Task: estimate the r²SCAN result for MnFe3Al2 [Cmmm].
Answer: m(Mn) 3.11 Bohr magnetons and m(Al) -0.12 Bohr magnetons

Q: What does r2SCAN with HSE06 band edges give for N vacancy in Ca3HfZr2N6 [C2/m] (site 4i at 0.17 0 0.06, in the growth that favours it most) (remark: further charges may be stable)?
A: The E_form at the VBM (q = +3) is -2.79 eV and the E_form at the VBM (q = +2) is -2.41 eV.

Task: estimate the r2SCAN+rVV10 with HSE06 band edges result for a S vacancy defect (VS) in Cd2ZnSe2S [No. 36] (remark: further charges may be stable).
Answer: ZPL position for hole capture by a center of charge +1 1.18 eV, E_rel (h⁺ capture at q = +1) 1.10 eV, mean phonon energy Eph for capture of a hole by the +1 charge state 9 meV, lower limit on the Huang–Rhys factor for hole capture by a center of charge +1 123.2 and classical NMP hole-capture barrier (initial charge state +1) 0.00 eV

Q: What does r²SCAN give for the (111) surface of beta-OsP4 [P-1] (ending in P over P and Os)?
A: The electron work function is 5.12 eV.